Within mBEEF, a chlorine-for-oxygen substitution (ClO) (site 3 of 3) in Ru2O5 (C2/c) (1/20 substitution) is found to have an electronic density of states near the Fermi level (within about 0.4 eV) of 0.630 states/eV per atom.
An arsenic-for-germanium substitution (AsGe) in Sn2GeSi2 (C2/m) (1/6 substitution) was studied in vdW-DF-cx, where its electronic density of states near the Fermi level (within about 0.4 eV) equals 0.288 states/eV per atom.
L12 PdCu3 (Pm-3m) was studied in HSE06, where its electronic density of states near the Fermi level (within about 0.4 eV) equals 0.250 states/eV per atom.
Within PBEsol, a neutral iron-on-nickel antisite defect (FeNi) (next to 2 Fe, 2 Ga and 8 Ni) in FeNi6Ga (P4/mmm) (calculated in a cell of 32 atoms) is found to have an electronic density of states near the Fermi level (within about 0.4 eV) of 0.842 states/eV per atom, a spin polarization near the Fermi level of -32.24 %, a net spin magnetization integrated over the cell of 23.12 μB and a largest local spin magnetic moment μ_spin of 2.798 μB.